[RPBE//rev-vdW-DF2] surface reaction C2H5* + O* ⟶ CH3CH* + OH* on the Mo(110) slab: activation barrier from the separately adsorbed reactants = 1.41 eV
[RPBE//rev-vdW-DF2] surface reaction CH2C(O)CHC(CH)O* + O* ⟶ CH2C(O)CHC(C)O* + OH* on the Ru(10-11) slab: activation barrier from the separately adsorbed reactants = 1.38 eV